Calculated properties

We ran r²SCAN with semicore states on an O atom (bonded to 1 In and 3 Zn at 2.00 to 2.11 Å) in amorphous In-Ga-Zn oxide (In:Ga:Zn = 5:1:6) (defect-free, quenched sample 2) (remark: such values missed their lab check; a learned potential made the glass) and found that its quadrupole coupling C_Q of ¹⁷O is -3.38 MHz.
When a V_O+2H complex in a-InGaO (In:Ga = 3:1) is calculated with HSE06 (relaxed in HSE06) (remark: a learned potential made the glass; not checked against measurements; in r2SCAN it would probably ionise first at some sites), the standard deviation over sites of the lowest single-hop barrier (charge 0, H moves among the metals) is 0.26 eV.
We ran RPBE//r²SCAN+rVV10 on the reaction Hf(NMe2)* + F* + HNMe2(g) → Hf(NMe2)2* + HF(g) at a top Hf atom (originally bonded to 5 F and 1 O) on non-crystalline HfO2 with 6.7 F atoms per square nanometre (A = 1.19 nm² per surface cell) (remark: not checked against measurements; one patch of a glass that a learned potential made; the surface is metastable, as it has a lower form) and found that its reaction energy of the ligand's uptake is 1.20 eV.
We ran HSE06-D3(BJ)//r²SCAN+rVV10 on the etch step (*Si)Si(OH)3 + H2O2(g) → *Si(OH) + Si(OH)4(g) (H2O2 breaking the last Si-Si back bond; once the site has reacted with 2 H2O) on silicon (100)-(2×1) with a single hydrogen on each dimer atom (A = 1.18 nm² per surface cell) (remark: not checked against measurements) and found that its adsorption energy before reaction (negative if bound) is -0.44 eV, its reaction energy (from the separated reactants to the separated products) is -4.89 eV, its reaction energy (from the separated reactants to the adsorbed products, before desorption) is -5.58 eV and its desorption energy of the gaseous product is 0.69 eV.
We ran HSE06 (partly with r²SCAN force constants) + T-matrix and Boltzmann transport on a Si_i center in zinc-blende indium phosphide in F-43m (q = +2, n_def = 1 × 10²⁰ cm⁻³, no scattering by free carriers) (remark: the same calculation in r2SCAN missed its lab check on dopants that give free carriers; the defect's scattering is probably a little low) and found that its reduction of the lattice thermal conductivity at 300 K is 59 % and its added thermal resistivity at 300 K is 20 m K/kW.
When an O atom (neighbours Ga at 1.85 Å (which has 4 O), Ga at 1.99 Å (5 O), In at 2.23 Å (6 O), In at 2.47 Å (5 O); 3.33 Å from the defect) at an O vacancy (charge +2; the missing O was bonded to 2 Ga and 1 Zn; nearest metals Zn at 2.3 Å, Ga at 2.5 Å, Ga at 2.7 Å, In at 3.3 Å and Ga at 3.8 Å) in low-density non-crystalline InGaZnO4 (mass density 5.24 g/cm³) is calculated with r²SCAN ΔSCF (remark: not checked against measurements; a learned potential made the glass; includes a lasting rearrangement of the glass; without the cell's charged background, about 0.2 eV higher per unit of positive charge), the core-level O 1s binding-energy shift (relative to its element's mean in the defect-free film) is -0.01 eV.
We ran RPBE//rev-vdW-DF2 on the reaction SiCl2I2* → SiClI2* + Cl* on Si-terminated NbSi2(10-12) (remark: only an estimate, as no saddle converged; the reactant is unbound in this method, so this means little) and found that its activation barrier from the adsorbed reactant is 0.29 eV.
When the initial uptake of MoO2Cl2 with no inhibitor on bare Mo(110) versus 4H-SiC(0001), with one H on each top Si atom (precursor at 10 Pa) is calculated with transition-state theory on optB88-vdW//r²SCAN+rVV10 (no better than guessing on published processes) (remark: r2SCAN+rVV10 missed its lab check on sticking probabilities; first steps on ideal surfaces, not a film's selectivity; this approach missed its lab check on selectivity; uptake on Mo(110) may be too high), the log10 of the uptake rate on Mo(110) over that on H-terminated SiC (250 °C) is 12.9.